Calculated properties

| Formula | Space group | System | Method | Remark | Electron affinity [eV] | expt. |
|---|---|---|---|---|---|---|
| ScInN2 | P3m1 | (11-20) surface, 7.1 Å film | PBEsol | - | 3.30 | - |
| baddeleyite TiO2 | - | (100) surface plane, 9.4 Å film | HSEsol | - | 4.94 | TiO2 (phase not stated): electron affinity 4 eV |
| Pb4S3Se | R-3m | (10-10) surface, 6.2 Å film | PBE | - | 4.29 | - |
| orthorhombic ordered Sc0.5Al0.5N | Pmmn, #59 | (010) surface plane, 4.4 Å film | HSE06 | - | 1.72 | - |
| hexagonal ordered InSe0.5S0.5 | P63mc, #186 | 2D form, 2 layers | PBE+D3(BJ) | doubtful | 4.87 | - |
| HfO2 | - | (100)-cut slab, about 10 Å thick | PBEsol | - | 2.88 | - |
| Sb2Se2Te | R-3m | sheet, 2 layers | r2SCAN+D4 | - | 4.56 | - |
| PbF2 | Fm-3m | (111) surface, 17.0 Å film | HSE06@PBE | - | 2.08 | - |
| trigonal Ga2AlPAs2 | P3m1, #156 | (11-20) surface plane, 4.0 Å film | HSE06@PBE | - | 3.40 | - |
| MgZnPI | P3m1 | (11-20) surface, 4.3 Å film | PBEsol | - | 3.36 | - |
| Al8Te4SeS3 | - | 2D form | r2SCAN | doubtful | 3.74 | - |
| trigonal InAl2P2As | P3m1, #156 | (11-20) surface plane, 4.0 Å film | PBE0@PBE | - | 3.08 | - |
| monoclinic PdSeS | P21/c, #14 | (010) surface plane, 5.7 Å film | PBE | - | 4.62 | - |
| tetragonal ordered Sc0.8Al0.2N | I4/m, #87 | (110) surface plane, 19.6 Å film | PBEsol | - | 3.13 | - |
| tetradymite-type Sb2SeTe2 | R-3m, #166 | 2D form, 3 layers | PBEsol+D3(BJ) | - | 4.43 | - |
| rock-salt AgBr | Fm-3m | (001) surface, 14.6 Å film | PBE+D3(BJ) | - | 4.54 | AgBr (Fm-3m): electron affinity 3.5 eV (approximate value) |
| wurtzite InN | - | (10-10) surface plane, 12.4 Å film | HSE06 | - | 4.79 | InN (P63mc): electron affinity 5.8 eV |
| AgGaS2 | - | (110)-cut slab, about 8 Å thick (on the ordered crystal's own axes), with Se for the outermost S | PBE | - | 4.18 | - |
| CaMg2Bi2 | - | (11-20)-cut slab, about 10 Å thick, with N for the outermost Bi | revTPSS | - | 2.50 | - |
| Cs2NiF6 | Fm-3m | (110) surface, 9.4 Å film | PBEsol | - | 6.04 | - |
| SiO2 | I41/amd | (100) surface, 5.3 Å film | PBEsol | - | 2.97 | SiO2 (phase not stated): electron affinity 0.9 eV |
| tetragonal RbAuO | I4/mmm, #139 | (110) surface plane, 14.0 Å film | HSE06@PBE | doubtful: the step to a band edge, which was taken from another method's bands, may not hold here | 1.51 | - |
| ordered PtS0.25Se1.75 | - | Fe(Pt) center (site 1 of 3) in a sheet, 1 in 8 | PBEsol | doubtful | 5.13 | - |
| 6H-CdI2 | P-3m1, #164 | 2D form, 2 layers | revPBE+D3(BJ) | - | 3.60 | - |